First-principles data

[r2SCAN] Cu4Au2Al (space group No. 139): nearest-neighbour Au–Al distance = 2.59 Å, shortest Cu–Cu distance = 2.59 Å
[r2SCAN] SnRuSbO6 (space group P42nm): nearest-neighbour Sb–O distance = 2.00 Å, nearest-neighbour Ru–O distance = 2.02 Å, nearest-neighbour Sn–O distance = 2.05 Å
[r2SCAN+rVV10] Dy2S2ICl (space group No. 25): nearest-neighbour Dy–Cl distance = 2.66 Å, nearest-neighbour Dy–S distance = 2.70 Å, nearest-neighbour Dy–I distance = 3.02 Å
[r2SCAN] Nd2Fe2Si2C (space group No. 12): nearest-neighbour Fe–C distance = 1.81 Å, nearest-neighbour Fe–Si distance = 2.32 Å, nearest-neighbour Nd–C distance = 2.67 Å
[r2SCAN] ZrPdSi (space group Pnma): nearest-neighbour Pd–Si distance = 2.48 Å, nearest-neighbour Zr–Si distance = 2.76 Å
[r2SCAN] Mg2MnPd9 (space group No. 123): nearest-neighbour Mn–Pd distance = 2.75 Å, shortest Pd–Pd distance = 2.75 Å, nearest-neighbour Mg–Pd distance = 2.77 Å
[r2SCAN] Li3MnV2Se6 (space group No. 12): nearest-neighbour V–Se distance = 2.47 Å, nearest-neighbour Mn–Se distance = 2.59 Å, nearest-neighbour Li–Se distance = 2.67 Å
[r2SCAN] NiRhPd14 (space group Amm2): nearest-neighbour Ni–Pd distance = 2.70 Å, nearest-neighbour Rh–Pd distance = 2.71 Å, shortest Pd–Pd distance = 2.72 Å
[r2SCAN] Ca2Mg3Ir2 (space group No. 12): nearest-neighbour Mg–Ir distance = 2.67 Å, nearest-neighbour Ca–Ir distance = 2.98 Å
[r2SCAN] K2SrGeO4 (space group No. 82): nearest-neighbour Ge–O distance = 1.77 Å, nearest-neighbour Sr–O distance = 2.37 Å, nearest-neighbour K–O distance = 2.60 Å
[r2SCAN+rVV10] SrAgSBr (space group No. 166): nearest-neighbour Ag–S distance = 2.64 Å, nearest-neighbour Sr–S distance = 2.99 Å, nearest-neighbour Sr–Br distance = 3.01 Å
[r2SCAN] Mg6ZnIn (space group No. 123): shortest Mg–Mg distance = 3.03 Å, nearest-neighbour Mg–Zn distance = 3.03 Å, nearest-neighbour Mg–In distance = 3.10 Å